DFT results

crystal & symmetry & case & functional & result \\
\hline
As2S3 & - & isolated sheet, uniaxial strain of +1% in the sheet plane, transverse to the shortest primitive vector & PBE+D3(BJ) & valence band maximum below the vacuum level 5.6 eV \\
VNbCB & R3m & in the VNbCN lattice & GGA-PBE & mean nearest-neighbor separation 2.124 Å; ⟨d⟩ from the B site to its 6 NNs 2.182 Å \\
TeI2 & P42/mnm & - & PBE0 & calculated energy gap 2.0 eV \\
BaO & P4/nmm & - & r2SCAN+D3(BJ) & hole conductivity effective mass (directional harmonic mean) 1.668 m_e \\